Simulation summary

Compound & Symmetry & Case & Functional & Remark & Result \\
\hline
freestanding (100)-oriented monoclinic ZrO2 (P21/c) thin film with a thickness of 6 cation layers & - & Cl substituted for O at 2 Cl per O, 1 O replaced per 28 Å² on each face & PBEsol on r²SCAN+rVV10 geometries & not checked against measurements & surface energy σ (mean of both faces, relative to the crystal and free HCl and H2O at 0 K) 0.84 J/m^2; relative energy (references: monoclinic P21/c bulk, free HCl and free H2O, 0 K) 243.2 meV per cation; ΔE_rxn per O exchanged for 2 Cl (clean-slab reference, HCl consumed, H2O formed, negative if favored) -1.301 eV; magnitude of the vacuum-level offset between the two faces 0.00 eV \\
free-standing wurtzite (P6_3mc) ZnO(10-10) slab with 6 cation layers & - & before adsorption & PBEsol on r²SCAN+rVV10 geometries & not checked against measurements & surface energy σ (mean of both faces) 1.00 J/m^2; energy difference ΔE relative to the bulk P63mc wurtzite polymorph 174.7 meV per cation; magnitude of the vacuum-level offset between the two faces 0.01 eV \\
free-standing (010) slab of polar orthorhombic (Pca21) HfO2 with 6 cation layers & - & polar c axis, bare surfaces & r²SCAN on r²SCAN+rVV10 geometries & not checked against measurements & surface energy σ (mean of both faces) 2.08 J/m^2; E − E(bulk monoclinic P21/c) 631.3 meV per cation; parent bulk phase energy with the monoclinic (P21/c) bulk set to zero 61.7 meV per cation; magnitude of the vacuum-level offset between the two faces 0.00 eV \\
free-standing brookite TiO2(100) slab with 6 cation layers & - & indexed with a = 9.2 Å, b = 5.4 Å, c = 5.1 Å, coverage of 3 H2O per 28 Å² on each surface & LDA on r²SCAN+rVV10 geometries & the same calculation in r2SCAN+rVV10 missed its lab check & surface energy σ (mean of both faces, relative to the crystal and free H2O at 0 K) -1.12 J/m^2; binding energy per adsorbed H2O relative to the pristine film (negative for favorable binding) -1.349 eV \\
freestanding (100)-oriented monoclinic Hf0.5Zr0.5O2 (P21/c) thin film with a thickness of 6 cation layers & - & alternating Hf and Zr planes, 1×2 supercell, clean surfaces & PBEsol on r²SCAN+rVV10 geometries & not checked against measurements & surface energy σ (mean of both faces) 1.70 J/m^2; E − E(bulk monoclinic P21/c) 484.3 meV per cation; magnitude of the vacuum-level offset between the two faces 0.00 eV \\
TaSi2 (tantalum disilicide) & P6422 & (10-11) facet, outer planes as cut: Si/Si/Si/TaSi at depths of 0.0/0.1/0.7/1.2 Å & r²SCAN+rVV10//rev-vdW-DF2 & not checked against measurements & surface energy σ (at mid-range chemical potentials) 2.36 J/m^2 \\
freestanding corundum-type Al2O3 (α phase, R-3c) nanosheet with (11-20) faces and a thickness of 6 cation layers & - & indexed with a = 4.8 Å, b = 4.8 Å, c = 13.0 Å, coverage of 2 H2O per 36 Å² on each surface & r²SCAN on r²SCAN+rVV10 geometries & the same calculation in r2SCAN+rVV10 missed its lab check & surface energy σ (mean of both faces, relative to the crystal and free H2O at 0 K) 0.46 J/m^2; binding energy per adsorbed H2O relative to the pristine film (negative for favorable binding) -2.035 eV \\
WAl5 (0001) surface & P6322 & outer planes as cut: Al3/Al2W/Al3/Al2W at depths of 0.0/2.2/4.4/6.6 Å & r²SCAN+rVV10//rev-vdW-DF2 & not checked against measurements & surface energy σ (at mid-range chemical potentials) 1.53 J/m^2 \\
free-standing wurtzite (P6_3mc) AlN(0001) slab with 7 cation layers & - & (2×2) cell, OH⁻(ads) on the (+) face, H⁺(ads) on the (−) face, 3 of each per 33 Å² & one-shot HSE06 on r²SCAN+rVV10 orbitals and geometries & not checked against measurements & surface energy σ (mean of both faces, relative to the crystal and free H2O at 0 K) -0.03 J/m^2; E_rel (refs. bulk P63mc WZ and free H2O, 0 K) -4.5 meV per cation \\